Simulation summary

| crystal | space group | method | result |
|---|---|---|---|
| Cu15Nb2V3S20 | P-42m | r2SCAN shifted to the HSE06 gap | n(0) 2.61; optical permittivity ε_opt 6.80; n(589 nm) 2.91; long-wavelength Δn 0.003; birefringence Δn at 589 nm 0.008; photon energy at which the direct absorption coefficient reaches 1 μm⁻¹ 2.57 eV |
| C₁₀H₁₄MnO₁₂ | C2/c, no. 15 | r2SCAN+U+rVV10 shifted to the HSE06 gap | n(0) 1.74; optical permittivity ε_opt 3.02; n(589 nm) 1.79; long-wavelength Δn 0.370; birefringence Δn at 589 nm 0.421; Abbe's number 20 |
| Rb₂TbYS₄ | P2/m, no. 10 | r2SCAN+rVV10 shifted to the HSE06 gap | n(0) 2.15; optical permittivity ε_opt 4.61; n(589 nm) 2.25; long-wavelength Δn 0.084; birefringence Δn at 589 nm 0.106; Abbe's number 15 |
| Rb₃LaAc₂Te₆ | C2/m, no. 12 | r2SCAN shifted to the HSE06 gap + SOC | n(0) 2.34; optical permittivity ε_opt 5.50; n(589 nm) 2.59; long-wavelength Δn 0.127; birefringence Δn at 589 nm 0.212; photon energy at which the direct absorption coefficient reaches 1 μm⁻¹ 2.61 eV |